First-principles data

Q: What does LAK on r2SCAN geometries give for Zn$_2$SnO$_4$ (P$_{4122}$) doped to 1.5×10²¹ cm⁻³ with Mo on the Zn sublattice (6.25% of sites) (charge-neutral periodic doping, site bonded to 6 oxygen atoms, cell fixed to the undoped r2SCAN lattice, no spin-orbit interaction) (remark: not checked against measurements)?
A: The Mo-projected weight of the conduction-band edge is 1.7 % and the exchange splitting of the conduction band minimum (minority minus majority spin) is 0.025 eV.